Simulation summary

In2 Li1 Pd1 (Fm-3m, no. 225) | LDA | density of states within about 0.2 eV of the Fermi energy 0.245 states/eV per atom | average Fermi velocity 10.80 10⁵ m/s
magnesium silicide (P-62m, no. 189) | vdW-DF2 | density of states within about 0.2 eV of the Fermi energy 0.240 states/eV per atom
Cd1 Ni4 Sc1 (F-43m, no. 216) | r2SCAN+SOC | density of states within about 0.2 eV of the Fermi energy 0.631 states/eV per atom
Ag1 Mg1 Zr4 (P4/mmm, no. 123) | LDA | density of states within about 0.2 eV of the Fermi energy 0.906 states/eV per atom
TiNbPd2 (P4/mmm) | r2SCAN+SOC | density of states within about 0.2 eV of the Fermi energy 1.001 states/eV per atom | average Fermi velocity 4.187 10⁵ m/s
TaNi2B4 (Immm) | PBEsol | density of states within about 0.2 eV of the Fermi energy 0.391 states/eV per atom | Hill shear modulus 143.5 GPa | isotropic Young's modulus in the Voigt–Reuss–Hill (VRH) scheme 369.6 GPa | Hill-averaged Poisson ratio 0.287 | polycrystalline longitudinal sound velocity 7.102 km s⁻¹ | aggregate shear-wave velocity V_S 3.878 km s⁻¹
Ge3 La1 Pt1 (I4mm, no. 107) | r2SCAN+SOC | density of states within about 0.2 eV of the Fermi energy 0.262 states/eV per atom
O2 Pd1 Ru1 (R-3m, no. 166) | PBEsol | density of states within about 0.2 eV of the Fermi energy 0.726 states/eV per atom | average Fermi velocity 3.361 10⁵ m/s | Drude plasma energy ħω_p averaged over directions 4.778 eV | ħω_p,ab 5.714 eV | free-carrier plasma energy in the c direction 1.781 eV | orientation-averaged ρλ product 8.351 10⁻¹⁶ Ω m²
C2 N1 Ti3 (P-3m1, no. 164) | HSEsol+SOC | density of states within about 0.2 eV of the Fermi energy 0.164 states/eV per atom
SrMgAl (P4/nmm) | r2SCAN+SOC | density of states within about 0.2 eV of the Fermi energy 0.618 states/eV per atom
Au4 Hf1 Mg1 Zn2 (P4/mmm, no. 123) | LDA | density of states within about 0.2 eV of the Fermi energy 0.366 states/eV per atom
Ir1 Lu1 (P63/mmc, no. 194), +2.4% uniaxial deformation along [0001] | PBEsol | density of states within about 0.2 eV of the Fermi energy 0.922 states/eV per atom | average Fermi velocity 3.470 10⁵ m/s | energy difference ΔE with respect to the unstrained lattice 3.609 meV/atom | longitudinal stress in uniaxial tension (+) or compression (−) 2.052 GPa
ordered AuSn0.5Ge0.5Te2 (Fmm2, no. 42), at the lattice parameters of Ag2SnGeTe4 | r²SCAN | density of states within about 0.2 eV of the Fermi energy 0.085 states/eV per atom
Ba1 Ca1 Mg1 (I4mm, no. 107), under biaxial strain of +2% in the (110) plane, other dimensions fixed | r²SCAN | density of states within about 0.2 eV of the Fermi energy 1.072 states/eV per atom | average Fermi velocity 3.333 10⁵ m/s | energy difference ΔE with respect to the unstrained lattice 4.371 meV/atom | average of the two in-plane principal stresses (tension taken as positive) 0.772 GPa
ordered Zr0.5Ti0.5N (Pmma, no. 51) | r²SCAN | density of states within about 0.2 eV of the Fermi energy 0.335 states/eV per atom
Ga2TeSe (R-3m), +3% shear strain between [11-20] and [1-100] | PBEsol | density of states within about 0.2 eV of the Fermi energy 0.399 states/eV per atom | average Fermi velocity 9.519 10⁵ m/s | energy difference ΔE with respect to the unstrained lattice 1.848 meV/atom | shear stress component 0.833 GPa
Fe5NiGa2 (I4/mmm), -3% biaxial strain in the (100) plane, other dimensions held | r²SCAN | density of states within about 0.2 eV of the Fermi energy 0.495 states/eV per atom | spin polarization around the Fermi energy -64.51 % | maximum spin magnetic moment on a single atom 2.620 Bohr magnetons | energy difference ΔE with respect to the unstrained lattice 30.93 meV/atom | average of the two in-plane principal stresses (tension taken as positive) -15.19 GPa
ordered Cs0.5Rb0.5ZnBi (P4mm, no. 99) | HSE06 | density of states within about 0.2 eV of the Fermi energy 0.123 states/eV per atom
C2 Zr3 (R3m, no. 160) | HISS | density of states within about 0.2 eV of the Fermi energy 0.497 states/eV per atom
Sc6AlSn (P4/mmm) | BEEF-vdW | density of states within about 0.2 eV of the Fermi energy 1.751 states/eV per atom
Al5 La1 Y4 (P4/mmm, no. 123), at the lattice parameters of Y4ScAl5 | AM05 | density of states within about 0.2 eV of the Fermi energy 0.336 states/eV per atom
Si1 Zn2 (Fm-3m, no. 225), (001)-plane biaxial strain: +2% | HSE12s | density of states within about 0.2 eV of the Fermi energy 0.169 states/eV per atom | average Fermi velocity 9.995 10⁵ m/s | energy difference ΔE with respect to the unstrained lattice 4.785 meV/atom | average of the two in-plane principal stresses (tension taken as positive) 1.929 GPa
Ag2 Al1 Ti1 (Fm-3m, no. 225) | LDA | density of states within about 0.2 eV of the Fermi energy 0.569 states/eV per atom | average Fermi velocity 3.996 10⁵ m/s
Pd1 V1 (Pmma, no. 51) | AM05 | density of states within about 0.2 eV of the Fermi energy 1.224 states/eV per atom | average Fermi velocity 2.731 10⁵ m/s
Ge1 P1 Tl1 (P3m1, no. 156) | r2SCAN+SOC | density of states within about 0.2 eV of the Fermi energy 0.025 states/eV per atom
Al2 W3 (P4/mbm, no. 127) | HSE06 | density of states within about 0.2 eV of the Fermi energy 0.503 states/eV per atom
ZrCu4Sn (F-43m) | PBEsol | density of states within about 0.2 eV of the Fermi energy 0.903 states/eV per atom
As1 N1 Ti2 (P63/mmc, no. 194) | OFR2 | density of states within about 0.2 eV of the Fermi energy 0.347 states/eV per atom
Ge2 La2 Nb1 Ti1 (P-4m2, no. 115), (001)-plane biaxial strain: -1% | HSE06 | density of states within about 0.2 eV of the Fermi energy 0.569 states/eV per atom | energy difference ΔE with respect to the unstrained lattice 2.544 meV/atom | average of the two in-plane principal stresses (tension taken as positive) -1.687 GPa
Cu1 Pt2 W1 (P4/mmm, no. 123), (100)-plane biaxial strain: +0.75% | rev-vdW-DF2 | density of states within about 0.2 eV of the Fermi energy 0.478 states/eV per atom | average Fermi velocity 5.394 10⁵ m/s | energy difference ΔE with respect to the unstrained lattice 2.051 meV/atom | average of the two in-plane principal stresses (tension taken as positive) 3.122 GPa
Hf1 Nb1 O4 (I-4m2, no. 119), P = 16 GPa | HSE06 | density of states within about 0.2 eV of the Fermi energy 0.455 states/eV per atom
Au1 Zr3 (Pm-3n, no. 223), at the lattice parameters of Ti3Au | OFR2 | density of states within about 0.2 eV of the Fermi energy 0.842 states/eV per atom